First-principles data

Within HSE06, interstitial N near the interface of Si4O5N2 on Si(001) (1.5 Å into the Si from interface 2, bonded to 3 Si at charge +1, bonded to 2 Si at charge -1) (remark: one site in one model) is found to have a total spin magnetization in charge state -1 of 0.00 μB, a shortest bond length of the N atom, to Si, charge state -1 of 1.622 Å and an atomic charge of N in the intrinsic atomic orbital basis, charge state -1 of -1.17 e. The (N$_{P}$ + Mg$_{Ga}$) complex in cubic GaP (most stable geometry for each charge state) was studied in HSE06 (remark: not checked against measurements), where its min eig(P$_{ij}$), elastic dipole tensor, q = -1, E$_F$ − E$_{VBM}$ = 0 (positive for expansion) equals -10.0 eV, its intermediate principal value of the force dipole tensor (elastic dipole, positive for dilation of the crystal) in the -1 charge state, E$_F$ at the valence band top equals -10.0 eV and its largest eigenvalue of the defect force-dipole tensor at charge -1, with the Fermi level at the valence band edge (positive when the defect expands the lattice) equals -7.3 eV. The band of the antisymmetric C-H stretch of CH3 bonded to N (the higher in wavenumber of 2 such; one mode per cell) at the reacting site after the step O-H* + (O)2Hf(NEtMe)2* → (O)3Hf(NEtMe)* + HNEtMe (earlier: Hf(NEtMe)4 binds at O-H and loses NEtMe as HNEtMe, then the grafted group loses NEtMe as HNEtMe to another O-H) on amorphous SiO$_2$ slab bearing 4.1 OH per square nanometer of surface (cell area 1.5 nm²) was studied in PBEsol (remark: not checked against measurements; one small patch, and a learned potential made the glass; the product may have lower forms; rough, from few k-points), where its total in-plane IR intensity per cell (both components added) equals 5.5 km/mol. Within r²SCAN+rVV10, CF on S's site in free-standing monolayer 2H-WS2 is found to have a q at E$_F$ = E$_{VBM}$ + E$_g$/2 of -1 e. Hf(NH$_3$)F* → Hf(NH$_2$)F* + H* on Hf/N-terminated HfN(100) was studied in RPBE//rev-vdW-DF2 (remark: this method puts whole depositions too far uphill), where its Δ$_r$E for separately adsorbed species equals -1.66 eV. Within r2SCAN, N on O's site next to Sr on La's site in rhombohedral LaAlO3 (R-3c) (charge +2) is found to have a Bader atomic charge at a single O site (distance to defect centre: 2.7 Å) of -1.58 e, a Bader atomic charge at a single La site (distance to defect centre: 2.9 Å) of 2.13 e, a mean QTAIM charge q(O) of 3 atoms 3.3 Å from the centre of the defect of -1.57 e, a Bader atomic charge at a single O site (distance to defect centre: 3.5 Å) of -1.56 e, a Bader atomic charge at a single O site (distance to defect centre: 3.6 Å) of -1.57 e and a Bader atomic charge at a single O site (distance to defect centre: 3.7 Å) of -1.57 e. the reaction SiH$_3$CH$_3$* → CH$_3$* + SiH$_3$* on Si-terminated C54-TiSi$_2$(111) precovered with 4.4 CH$_3$CH(CH$_3$)O per nm² (surface cell area 1.36 nm²) was studied in r²SCAN+rVV10//rev-vdW-DF2 (remark: the same calculation in rev-vdW-DF2 missed its lab check on clean surfaces' barriers; the surface itself rearranges; the layer rearranges into a lower form than its reference; an adsorbed state may be short-lived; the layer has a lower arrangement that the search missed; counts from the reactant's rearranged layer; the top may be too high, as its layer is in a higher form than the reactant's; the search may have missed a lower arrangement of the layer), where its forward activation barrier from the adsorbed reactant equals 2.01 eV. Within RPBE, interfacial Zr in the Ir(111)/Ta-TaN(0001) coincidence interface (Ta-terminated TaN, WC structure type) (A = 1.02 nm² per solute, coincidence lattice of 16:13 surface meshes, azimuthal rotation 13.9°, TaN strained by 2.7% and 2.7%) (remark: the same calculation in r2SCAN missed its lab check; an idealized interface, with no sites tried inside the TaN; the conductor would break within itself first) is found to have a Rice-Wang embrittlement energy per solute atom, signed negative for embrittlers and positive for cohesion enhancers, solute ending up on the TaN fracture surface of 1.89 eV. 3C-SiC (F-43m) with Mg on 6.25% of the C sites (3.0×10²¹ cm⁻³) (periodic array of neutral dopants, at the undoped r2SCAN lattice, site symmetry 3m, no spin-orbit coupling) was studied in HSE06 on r²SCAN geometries (remark: not checked against measurements), where its computed E$_g$ (undoped host) equals 2.223 eV. *CHCCHCCH + *O → *CHCCHCC + *OH on Ir(100) was studied in harmonic transition-state theory on r²SCAN+rVV10//rev-vdW-DF2 (remark: the same calculation in rev-vdW-DF2 missed its lab check on barriers), where its lg(k$_f$/s⁻¹) at 200 °C, site-normalised, unit coverages equals 4.2, its lg(k$_f$/s⁻¹) at 300 °C, site-normalised, unit coverages equals 5.7, its lg(k$_f$/s⁻¹) at 400 °C, site-normalised, unit coverages equals 6.8 and its log10 k$_b$ (s⁻¹ per site, unit coverages) at 300 °C equals 6.9. Within r2SCAN, La$_{i}$ in cubic Sc$_2$O$_3$ (in the lowest-energy configuration along its migration path) (remark: a rival form or path lies close; not checked against measurements) is found to have a relaxation volume ΔV$_{rel}$ of the +3 charge state, Fermi energy at the valence band edge of 20.4 Å³ and a relaxation volume (charge state +3, electron reservoir at the CBM) of 24.3 Å³. Within r2SCAN, Be impurity in Pd$_2$Si (P$\bar{6}$2m) (element-rich limits at μ$_i$ = μ$_i$(pure element) or where a vacancy formation energy reaches zero, other compounds neglected) (remark: this method missed its lab check; this route is in doubt) is found to have an equilibrium activation energy Q for diffusion via Pd vacancies in the Pd-rich limit, measured from its lowest-energy site of 4.90 eV and an equilibrium E$_a$ for Pd-vacancy-assisted diffusion from the ground-state site, Si-rich of 1.60 eV.